Computed values

In in place of Li at the 180° domain wall on (11-20) in R3c LiNbO3 (the Y wall, charge +2, defect at (0.25, 0.25, 0.25) of the non-polar parent's rhombohedral cell, one defect per 82 Å² of wall) was studied in r2SCAN on r2SCAN+rVV10 geometries (remark: not checked against measurements), where its intrinsic domain-wall motion barrier (no defect) for the same wall area equals 0.214 eV.

Al(Hf) substitutional point defect at the 180° domain wall with (010) wall plane in FE orthorhombic Pca2_1 HfO₂ (with the tetragonal pattern reversed and the polar layers in register, which is locally Pbca, at -2% biaxial strain across the polar axis, charge -1, defect at (0, 0, 0) of the non-polar parent's cell, one defect per 52 Å² of wall, wall moving with oxygen crossing the cation plane) was studied in HSE06 on r2SCAN+rVV10 geometries (remark: not checked against measurements), where its intrinsic domain-wall motion barrier (no defect) for the same wall area equals 0.831 eV.

paired Sc_Al and O_N substituents at the 180° DW on (101̄0) in wz-AlN (zigzag inversion domain boundary (IDB*), charge state q = +1, defect at fractional coordinates (0.333, 0.667, 0) and (0.667, 0.333, 0) of the non-polar parent cell, one defect per 93 Å² of wall, planar wall motion) was studied in HSE06 on r2SCAN+rVV10 geometries (remark: not checked against measurements), where its intrinsic domain-wall motion barrier (no defect) for the same wall area equals 3.071 eV.

Within PBEsol on r2SCAN+rVV10 geometries, O-for-N substitution at the (101̄0) 180° domain wall of wurtzite-structure AlN (IDB* (zigzag), biaxial (0001) strain of +4%, defect charge state +1, areal density on the wall 1/(94 Å²), wall motion with no bowing or kinks allowed) (remark: not checked against measurements) is found to have an intrinsic domain-wall motion barrier (no defect) for the same wall area of 1.765 eV.

Within r2SCAN+rVV10, V_O at the 180° domain wall parallel to (100) in the polar orthorhombic Pca2₁ phase of Hf₀.₅Zr₀.₅O₂ (same sign of tetragonal distortion in both domains, no polar-layer offset, cations layered along [001], defect of charge +2 at fractional coordinates (0.25, 0.25, 0.25) of the paraelectric parent, 4-coordinated oxygen site, wall area 51 Å² per defect, oxygen stays within its cation tetrahedron as the wall moves) (remark: not checked against measurements; depends on the cell's width) is found to have an intrinsic domain-wall motion barrier (no defect) for the same wall area of 0.281 eV.

W(Hf) substitutional point defect at the 180° domain wall with (100) wall plane in FE orthorhombic Pca2_1 Hf₀.₅Zr₀.₅O₂ (with the tetragonal pattern reversed and the polar layers in register, cations ordered in planes that alternate along c, charge +2, defect at (0, 0, 0) of the non-polar parent's cell, one defect per 51 Å² of wall, wall moving with oxygen crossing the cation plane) was studied in r2SCAN on r2SCAN+rVV10 geometries (remark: not checked against measurements), where its intrinsic domain-wall motion barrier (no defect) for the same wall area equals 0.105 eV.

Within r2SCAN+rVV10, Gd in place of Hf paired with a vacancy of O at the 180° domain wall on (010) in polar orthorhombic (Pca21) HfO2 (with the tetragonal pattern kept and the polar layers in register, charge +1, defect at (0, 0, 0) and (0.25, -0.25, 0.25) of the non-polar parent's cell, 3-fold O site, one defect per 53 Å² of wall, wall moving with oxygen staying in its cation tetrahedron) (remark: not checked against measurements) is found to have an intrinsic domain-wall motion barrier (no defect) for the same wall area of 0.264 eV.

C-for-N substitution at the (101̄0) 180° domain wall of wurtzite-structure AlN (zigzag inversion domain boundary (IDB*), charge state q = -1, one defect per 93 Å² of wall, planar wall motion) was studied in HSE06 on r2SCAN+rVV10 geometries (remark: not checked against measurements), where its intrinsic domain-wall motion barrier (no defect) for the same wall area equals 3.071 eV.